According to DFT (r2SCAN), the point defect Hᵢ in cubic Sc₂O₃ (Ia-3) has a Bader charge on H for defect charge state q = +1 of 0.60 e and a Bader charge on H for defect charge state q = -1 of -0.61 e.
At the optB88-vdW//rev-vdW-DF2 level, the reaction cyclo[C(CHCH2)CHCHCHCH]* → cyclo[C(CHCH)CHCHCHCH]* + H* on Al/Co-terminated CoAl(110) (remark: the same calculation in rev-vdW-DF2 missed its lab check) shows an activation energy from the adsorbed reactant of 0.47 eV.
According to r2SCAN+rVV10, a single Ru adatom on bare TaC(100) (unreacted with the surface) (remark: this method missed its lab check) has an energy released on adsorbing a free atom from vacuum (positive if exothermic) of 4.61 eV.
At the binary-encounter-Bethe (BEB) theory on Hartree-Fock orbitals with an ωB97M-V threshold level, gaseous SiF4(NHMe2) (name: (dimethylamine)tetrafluorosilicon) (remark: not checked against measurements) shows an electron-impact ionisation rate coefficient for Maxwellian electrons at kT = 2 eV of 5e-17 m³/s, an electron-impact ionisation rate coefficient for Maxwellian electrons at kT = 3 eV of 6.8e-16 m³/s, an electron-impact ionisation rate coefficient for Maxwellian electrons at kT = 5 eV of 7.1e-15 m³/s and an electron-impact ionisation rate coefficient for Maxwellian electrons at kT = 10 eV of 5.6e-14 m³/s.
According to LAK + Landauer transport, Ta at the grain boundary of a Σ13 (510)[001] symmetric tilt bicrystal of bcc Mo (replacing Mo, 3.95 solute atoms per nm²) (remark: the same calculation in r2SCAN missed its lab check on pure metals' clean boundaries; may not be converged) has an impurity-induced excess boundary resistance (resistance × area) of 0.037 fΩ m², a specific resistance of 0.662 fΩ m², an electron reflection coefficient R (mean) of 44.2 % and a Landauer G/A of 0.6670 ×10¹⁵ S/m².
At the r2SCAN ΔSCF level, a Zn atom (neighbours O at 1.87, 1.90, 1.96 and 2.28 Å; nearest metal Zn at 3.01 Å; 2.19 Å from the defect) at an O vacancy (charge +2; the missing O was bonded to 1 In, 1 Ga and 1 Zn; nearest metals Zn at 2.2 Å, In at 2.2 Å, Ga at 2.3 Å, Zn at 3.3 Å and In at 3.4 Å) in In-Ga-Zn oxide (amorphous, 4:2:3 metal atomic ratio) (remark: not checked against measurements; a learned potential made the glass; without the cell's charged background, about 0.2 eV higher per unit of positive charge) shows a ΔBE(Zn 2p) relative to the Zn mean in the defect-free film of 0.34 eV.
According to r2SCAN-D4//ωB97X-D3(BJ), the gas-phase dissociation InMeBr → InBr + CH3 (remark: not checked against measurements) has a bond dissociation energy at 0 K of 0.60 eV.
At the transition-state theory on HSE06-D3(BJ)//r2SCAN+rVV10 level, MoO2Cl2 adsorbed on a full inhibitor layer of phenol (bound by phenol + OH* → C6H5O* + H2O; 3.6 per nm²) on amorphous Al₂O₃ with 7.2×10¹⁴ OH/cm² (in-plane cell area 1.11 nm², pressure of the gas 10 Pa) (remark: not checked against measurements; one patch of a glass that a learned potential made; the slab has a lower form; with estimated vibrations) shows a base-10 logarithm of the equilibrium fractional coverage of the intact adsorbate at 400 °C, without reactions of -8.1.
According to r2SCAN+rVV10, a free-standing (010) film of 10 cation layers cut from β (C2/m) Ga2O3 (indexed on a 12.2 × 3.0 × 5.8 Å cell, with 3 × (O replaced by NH) on each face per 69 Å² cell) (remark: not checked against measurements) has a longitudinal surface stress along the 5.81 Å edge of the surface cell (negative if compressive) of -0.44 N/m, a surface stress perpendicular to the 5.81 Å cell edge (tensile positive) of 2.80 N/m and an unsigned shear surface stress along the cell's 5.81 Å side of 1.45 N/m.
At the ωB97M-V//ωB97X-D3(BJ) level, the vapor-phase conversion of SiH₂I₂ and Al(C₂H₅)₃ into SiHI₂CH₂CH₃ and AlH(C₂H₅)₂ by exchange of ligands shows a κ_Eckart (highest TS, 100 °C) of 1, a κ_Eckart (highest TS, 200 °C) of 1, a κ_Eckart (highest TS, 300 °C) of 1 and a κ_Eckart (highest TS, 400 °C) of 1.
According to DFT (r2SCAN), vacant O site near the boundary between non-crystalline Al₂O₃ and non-crystalline SiO₂ (5.2 Å into the amorphous Al2O3 from interface 1, total charge +1, reaction: H in the O vacancy → the vacancy + H on a nearby anion) (remark: one path at one site in one model; the products have a lower arrangement; not checked against measurements) has an E_a,rev of 0.30 eV and a ΔE = E_final − E_initial of 2.94 eV.
According to HSE06 on r2SCAN geometries, the recoil ejection of Br from the surface of Br-modified (100) Si (2×1 reconstruction, starting termination of one H per dimer atom, 6.8 Br-for-H substitutions per nm²) (Br recoil perpendicular to and away from the surface, outermost site, 1 Br–Si surface bond, cell area 1.18 nm², 0 K) (remark: the same calculation in r2SCAN missed its lab check on differences between elements' cohesive energies) has an E_removal (neutral Br to infinite separation, unrelaxed) of 3.45 eV.